Q: What does r²SCAN give for PdRu₈ [I4/mmm]?
A: The enthalpy of formation is 0.1 eV per atom.

Q: What does rev-vdW-DF2 give for BrTe [C2/m] (+2.25% shear deformation between [010] and [100])?
A: The ΔE vs. the undeformed cell is 0.711 meV per atom and the shear stress component is 0.303 GPa.